First-principles data

Pt/Si(1 ML)/GaP(110) / our DFT code (r²SCAN) / ΦBn: 1.25 eV
Al/Si(110) interface with an interlayer of 2 atomic layers of AlP / our DFT code (r²SCAN) / ΦBn: 1.06 eV
Ti/Ge(110) interface with an interlayer of 1 atomic layers of ZnSe / our DFT code (LDA) / ΦBn: 1.08 eV
Zr3Si5/Si interface with 3/3 ML Al in plane 1 and a doping concentration of 3 × 10²⁰ cm⁻³ / PBEsol interface lineup with HSE06 bulk band edges including spin-orbit coupling / ΦBn: 0.542 eV
Al/Si(3 ML)/GaP(110) / our DFT code (LDA) / ΦBn: 1.91 eV / log₁₀ D(E_midgap): 13.22 per eV and cm² / interfacial work of separation: 2.46 J/m²
Ag–InP(110) junction with 2 ML of MgS inserted at the interface / our DFT code (LDA) / ΦBn: 0.932 eV / log₁₀ D(E_midgap): 13.07 per eV and cm² / interfacial work of separation: 1.34 J/m² / pinning factor S: 0.44
Lu3Si5-contacted silicon at a doping level of 2×10²⁰/cm³ / VASP (PBE) / ΦBn: -0.00183 eV / energy depth of EF within the slab's own electronic bands: 0.0018 eV / log₁₀(n-type contact resistivity ρc): -9.25 Ω cm² / decimal logarithm of the specific contact resistivity ρc on the p-doped semiconductor: -8.04 Ω cm²
Ag–GaP(110) junction with 1 ML of AlP inserted at the interface / our DFT code (PBE) / ΦBn: 1.72 eV / log₁₀ D(E_midgap): 13.96 per eV and cm² / interfacial work of separation: 1.45 J/m² / pinning factor S: 0.11
A-type NiSi2 contact on silicon doped to 3 × 10²⁰ cm⁻³ with 1/3 monolayer of aluminum in atomic plane 2 / our DFT code (r²SCAN) / ΦBn: 0.854 eV / energy depth of EF within the slab's own electronic bands: 0.094 eV / decimal logarithm of the specific contact resistivity ρc on the p-doped semiconductor: -9.24 Ω cm²
Ag–GaAs(110) junction with 3 ML of ZnS inserted at the interface / our DFT code (r²SCAN) / ΦBn: 1.14 eV
Y3Si5/Si interface with 1/3 ML B in plane 2 and a doping concentration of 3 × 10²⁰ cm⁻³ / our DFT code (r²SCAN) / ΦBn: 0.645 eV / energy depth of EF within the slab's own electronic bands: 0.00 eV / decimal logarithm of the specific contact resistivity ρc on the p-doped semiconductor: -9.06 Ω cm²